Calculated properties

Within PBEsol, Al3PSbAs in Cm (remark: doubtful: it includes the strain energy of another functional's geometry) is found to have a mixing energy relative to Al3PAs2 and Al3PSb2 in the Cm structure of 19.73 meV per atom.